Computed values

With ωB97M-V/SMD//B3LYP-D4, we obtain for the oxidation by aqueous H2SO5 of the Si-Si bond at a (100)-like SiH(OH)-Si edge site of the H-terminated Si10 cage model of silicon (3 additional explicit solvent waters, etchant standard state 1 mol/L, etchant pieces together from the start, non-lowest alternative, single-step oxidation) (remark: this method missed its lab check) a Gibbs energy barrier at 25 °C (largest rise from the reactants or any minimum reached first) of 105.4 kJ/mol.
Calculations on substitutional Sr on the Zn site in ZnInGaO4 (IGZO) in R3m (ordered structure, neutral defects, concentration 1 × 10²⁰ cm⁻³, directionally averaged) with r2SCAN + T-matrix and Boltzmann transport (remark: this method missed its lab check; the real, disordered material conducts heat much less well) yield a lattice thermal conductivity at 300 K (free paths limited by boundaries to 20 nm) of 4.87 W/(m K), a lattice thermal conductivity at 300 K (free paths limited by boundaries to 100 nm) of 7.51 W/(m K) and a lattice thermal conductivity at 300 K (free paths limited by boundaries to 1000 nm) of 11.0 W/(m K).
With HSE06-D3(BJ)//r2SCAN+rVV10, we obtain for the reaction NH2N(CH3)2(g) → NH2* + N(CH3)2* (dissociative adsorption; NH2 goes to the N atom and N(CH3)2 to the Al atom) at two top atoms that face each other across a trough (bare Al and bare N) on bare (10-10) face of AlN (computational cell spanning 1.23 nm^2) (remark: not checked against measurements) an adsorption energy before reaction (negative if bound) of -2.82 eV and a reaction energy (from the separated reactants to the product) of -1.17 eV.
With ωB97X-D3(BJ), we obtain for gaseous S(NMe2)2⁺ (doublet, cation of: bis(dimethylamido)sulfur) a shortest S-N distance (center to ligand) of 1.597 Å, a longest S-N distance (center to ligand) of 1.658 Å and a N-S-N angle of 108 degrees.